First-principles data

* Co2HfSi2 (I4/mmm), (100) surface, 3.7 Å film: optB86b-vdW density of states within about 0.2 eV of the Fermi level 0.848 states/eV per atom
* beta-iron monoboride(001) (Pnma, #62), 4.0 Å thick film: GGA-PBEsol density of states within about 0.2 eV of the Fermi level 0.401 states/eV per atom, spin polarisation near the Fermi level -34.13 %, largest spin moment on one atom 2.300 μB
* 3R-tantalum(IV) selenide (R3m, #160): PBE+D3(BJ) density of states within about 0.2 eV of the Fermi level 0.784 states/eV per atom, mean Fermi velocity 2.761 10⁵ m/s
* fluorite-type Al2Cu (Fm-3m, #225): GGA-PBEsol density of states within about 0.2 eV of the Fermi level 0.285 states/eV per atom, mean Fermi velocity 11.41 10⁵ m/s
* face-centered cubic metallic rhodium(001), 7.7 Å thick film: GGA-PBE density of states within about 0.2 eV of the Fermi level 2.060 states/eV per atom
* Sr2VO4, thin (001)-oriented layer, ~13 Å thick, outermost Sr replaced by Ca: r²SCAN density of states within about 0.2 eV of the Fermi level 0.411 states/eV per atom, spin polarisation near the Fermi level 92.82 %, largest spin moment on one atom 0.749 μB
* AgCu2 (P-3m1, #164): r²SCAN density of states within about 0.2 eV of the Fermi level 0.279 states/eV per atom, mean Fermi velocity 11.72 10⁵ m/s
* RhCoPt2(010) (C2/m, #12), 8.1 Å thick film: GGA-PBEsol density of states within about 0.2 eV of the Fermi level 1.632 states/eV per atom, spin polarisation near the Fermi level -20.39 %, largest spin moment on one atom 2.072 μB
* PtPdSi (C2/m), (100) surface, 9.8 Å film: GGA-PBEsol density of states within about 0.2 eV of the Fermi level 0.327 states/eV per atom
* CoNiSi2 (Pmn21), (100) surface, 4.7 Å film: LDA density of states within about 0.2 eV of the Fermi level 0.582 states/eV per atom
* 2H-tantalum disulphide, 2D sheet, thickness 1 layer: GGA-PBEsol density of states within about 0.2 eV of the Fermi level 0.741 states/eV per atom
* Ir2Ni, thin (0001)-oriented layer, roughly 13 Å in thickness, a {111} face of the cubic parent, outermost iridium substituted with ruthenium: LDA (VWN) (remark: doubtful) density of states within about 0.2 eV of the Fermi level 1.597 states/eV per atom, largest spin moment on one atom 0.000 μB
* ZrWTe8(100) (P422, #89), 13.0 Å thick film: revPBE density of states within about 0.2 eV of the Fermi level 0.585 states/eV per atom
* titanium, thin (10-10)-oriented layer, ~14 Å thick, outermost Ti replaced by Ta: GGA-PBEsol density of states within about 0.2 eV of the Fermi level 1.238 states/eV per atom, largest spin moment on one atom 0.009 μB
* ordered Ga0.4Al0.6 (Immm, #71): LDA density of states within about 0.2 eV of the Fermi level 0.394 states/eV per atom
* B2S2Te (P-3m1), sheet, 1 layer: PBE+D3(BJ) (remark: doubtful: differences from other cells or methods may come from unequal k-meshes, smearings or other settings) density of states within about 0.2 eV of the Fermi level 0.327 states/eV per atom